compound  case  functional  remark  ΔE_ads (negative means binding) [eV]
B(OEt)3 adsorbed on α-cristobalite SiO2(101) with 4.9 single silanols per nm²  0.61 intact molecules per nm²  r2SCAN+rVV10  this method missed its lab check  -1.05